Within HSEsol, the (010) surface of Zr3CoBi (P21/m) (7.9 Å film) is found to have a density of states within about 0.2 eV of the Fermi level of 0.579 states/eV per atom.
Within DFT (r2SCAN), CuBaO6I (P312) is found to have a largest spin moment on one atom of 1.008 μB.
Ca2RbCsH6 (Fm-3m) was studied in PET-OMat-S+D3(BJ) (machine-learned potential), where its transverse speed of sound in a polycrystal equals 2.784 km/s and its elastic Debye temperature equals 345.1 K.
Within hybrid DFT (HSE06), a neutral W vacancy (VW) in Mo5W2 (I4/mmm) (35-atom cell, Mo-rich) (remark: doubtful: it includes the strain energy of another functional's geometry) is found to have a formation energy of 3.78 eV.
Within PET-MAD-S 1.6 (machine-learned potential), Hg4MgSTe2Se2 (Pm) is found to have a volume of 30.7 Å³ per atom.
Within SevenNet-0 (machine-learned potential), PdAsO4 (I41md) is found to have a bulk modulus of 158 GPa.
Within MGGAC, a (001)-oriented In3Mg4 surface (Immm) (11.1 Å film) is found to have a work function of 3.65 eV.
Within DFT (PBEsol), a (100)-oriented Ni5Ta surface (Cmmm) (5.4 Å film) is found to have a work function of 4.74 eV.
Ta2MgSe2S2 (Pnnm) was studied in hybrid DFT (HSE06) (remark: doubtful: it includes the strain energy of another functional's geometry), where its energy of mixing from MgTa2S4 and MgTa2Se4 in the Pnnm structure equals 6.061 meV/atom.
SrCaMg6 (P4/mmm) was studied in LAK, where its density of states within about 0.4 eV of the Fermi level equals 0.501 states/eV per atom.
Within DFT (PBEsol), Y2O3 (C2/m) is found to have a density of 5.659 g/cm³, a mean distance to the nearest neighbour of 2.257 Å and a mean distance from Y to its 7 nearest neighbours of 2.356 Å. Experiment gives Y2O3 (bcc, Ia-3) a density of 5.03 g/cm³.
Within OFR2, P at the S position (PS) (site 3 of 4) in WNb2TaS8 (P-6m2) (1 in 32) (remark: doubtful: the cells may differ in a second way, such as a distortion that only some of them made, so their differences needn't come from the stated change) is found to have a density of states within about 0.4 eV of the Fermi level of 0.506 states/eV per atom.